First-principles data

## 1st TS for Zr-O cleavage with HF2⁻(aq) as the etching species and the Zr(OH)3-OZr(OH)3 cluster standing in for ZrO2, 1 further explicit water, etchant at 1 mol/L, a path on which the metal first binds the new group; at this point: Zr-F forms
B3LYP-D4/C-PCM results
Zr-O distance (bond to the leaving group): 1.972 Å
magnitude of the imaginary frequency: 77 cm-1
Zr-F distance (forming bond): 3.167 Å
angle between the forming bond and the bond to the leaving group: 74 degrees

## gas-phase conversion of Zr(CH3O)3Cl to Zr(CH3O)4 via protonolysis by CH3OH with release of HCl
ωB97X-D3(BJ) results
Zr-O distance (new bond in the first product): 1.93 Å
Zr-O Mayer bond order (new bond in the first product): 0.85
Hirshfeld charge on the Zr in the first product: 0.87 e
H-Cl distance (new bond in the second product): 1.28 Å
H-Cl Mayer bond order (new bond in the second product): 0.99

## the third transition state in the aqueous cleavage of the Zr-O bond of ZrF3-OSi(OH)3 (a cluster model of a silicate of Zr) by HF, 3 further explicit waters, etchant at 1 mol/L, a path on which the metal first binds the new group; at this point: Zr-O breaks
B3LYP-D4/C-PCM results
Zr-O distance (bond to the leaving group): 2.944 Å
magnitude of the imaginary frequency: 85 cm-1

## second intermediate in the aqueous cleavage of the Zr-O bond of ZrF3-OSi(OH)3 (a cluster model of a silicate of Zr) by F⁻, 3 further explicit waters, etchant at 1 mol/L, a path on which the metal first binds the new group; at this point: with the bond whole and a new group other than water on the metal
B3LYP-D4/C-PCM results
Zr-O distance (bond to the leaving group): 2.323 Å

## the first transition state in the aqueous cleavage of the Zr-O bond of Zr(OH)F2-OZr(OH)3 (a cluster model of ZrO2) by H2O2 (keeping its O-O bond), 3 further explicit waters, etchant at 1 mol/L, a path on which the metal first binds the new group; at this point: Zr-O forms
B3LYP-D4/C-PCM results
Zr-O distance (bond to the leaving group): 1.954 Å
magnitude of the imaginary frequency: 83 cm-1
Zr-O distance (forming bond): 2.966 Å
angle between the forming bond and the bond to the leaving group: 71 degrees

## first reaction intermediate formed when H3PO4 breaks the Zr-O bond of Zr(OH)3-OZr(OH)3 (a model cluster for ZrO2) in water, 1 further explicit water, etchant at 1 mol/L, a path on which the metal first binds the new group; at this point: with the bond whole and a new group other than water on the metal
B3LYP-D4/C-PCM results
Zr-O distance (bond to the leaving group): 2.021 Å